Computed values

Compound, Symmetry, Case, Functional, Result
Al2Bi2Ga2O9, Pbam, -, r2SCAN+U, "4-phonon to total scattering rate ratio τ_4ph⁻¹/τ_tot⁻¹ for heat-carrying modes (phonon BTE, r2SCAN+U, 300 K) 5.0 %"
Br4FeMg, R-3m, -, r2SCAN+U+rVV10, "4-phonon to total scattering rate ratio τ_4ph⁻¹/τ_tot⁻¹ for heat-carrying modes (phonon BTE, r2SCAN+U, 300 K) 11.6 %; Λ50 (r2SCAN+U phonon BTE, 300 K) 11.0 nm"
Cl6VZr, P-31c, -, r2SCAN+U+rVV10, "4-phonon to total scattering rate ratio τ_4ph⁻¹/τ_tot⁻¹ for heat-carrying modes (phonon BTE, r2SCAN+U, 300 K) 12.9 %; Λ50 (r2SCAN+U phonon BTE, 300 K) 15.4 nm"
F6MgNi2, P42/mnm, "temperature: 300, grain: 20", r2SCAN+U, "4-phonon to total scattering rate ratio τ_4ph⁻¹/τ_tot⁻¹ for heat-carrying modes (phonon BTE, r2SCAN+U, 300 K) 7.3 %; Λ50 (r2SCAN+U phonon BTE, 300 K) 29.4 nm"
Ca2O3V, C2/m, "temperature: 300, grain: 20", r2SCAN+U, "4-phonon to total scattering rate ratio τ_4ph⁻¹/τ_tot⁻¹ for heat-carrying modes (phonon BTE, r2SCAN+U, 300 K) 4.6 %; Λ50 (r2SCAN+U phonon BTE, 300 K) 82.9 nm"
AsCuO4Pb, P-1, -, r2SCAN+U, "4-phonon to total scattering rate ratio τ_4ph⁻¹/τ_tot⁻¹ for heat-carrying modes (phonon BTE, r2SCAN+U, 300 K) 13.7 %"
NiTiTeO6, P42nm, temperature: 300, r2SCAN+U, "4-phonon to total scattering rate ratio τ_4ph⁻¹/τ_tot⁻¹ for heat-carrying modes (phonon BTE, r2SCAN+U, 300 K) 2.8 %; Λ50 (r2SCAN+U phonon BTE, 300 K) 82.0 nm"
La2MgNiO6, R-3, -, r2SCAN+U, "4-phonon to total scattering rate ratio τ_4ph⁻¹/τ_tot⁻¹ for heat-carrying modes (phonon BTE, r2SCAN+U, 300 K) 15.3 %"
In2MoO6, P42/mnm, -, r2SCAN+U, "4-phonon to total scattering rate ratio τ_4ph⁻¹/τ_tot⁻¹ for heat-carrying modes (phonon BTE, r2SCAN+U, 300 K) 7.4 %"
CuGd3O6, P-1, temperature: 300, r2SCAN+U, "4-phonon to total scattering rate ratio τ_4ph⁻¹/τ_tot⁻¹ for heat-carrying modes (phonon BTE, r2SCAN+U, 300 K) 13.2 %; Λ50 (r2SCAN+U phonon BTE, 300 K) 19.4 nm"
O4SnV, P-421m, temperature: 300, r2SCAN+U, "4-phonon to total scattering rate ratio τ_4ph⁻¹/τ_tot⁻¹ for heat-carrying modes (phonon BTE, r2SCAN+U, 300 K) 6.6 %; Λ50 (r2SCAN+U phonon BTE, 300 K) 27.6 nm"
spinel Fe2GeO4, -, "temperature: 300, grain: 50", r2SCAN+U, "4-phonon to total scattering rate ratio τ_4ph⁻¹/τ_tot⁻¹ for heat-carrying modes (phonon BTE, r2SCAN+U, 300 K) 3.6 %; Λ50 (r2SCAN+U phonon BTE, 300 K) 45.8 nm; ratio of polycrystalline (50 nm grains) to single-crystal lattice thermal conductivity at room temperature in r2SCAN+U 52.1 %"